Formula  System  Functional  Work of adhesion to SrTiO3(001) by PBEsol [J/m²]  Wetting ratio with SrTiO3(001) by PBEsol
Cu3Au-type MnPt₃  partner: SrTiO3(001)  PBEsol  1.97  0.41